Calculated properties

Formula; Space group; Functional; Elastic constant (C11) [GPa]; Elastic constant (C12) [GPa]; Elastic constant (C13) [GPa]; Elastic constant (C33) [GPa]; Elastic constant (C44) [GPa]
CaAl2Ge2; P6_3/mmc; DFT (r2SCAN); 136; 38.0; 30.8; 104; 24.2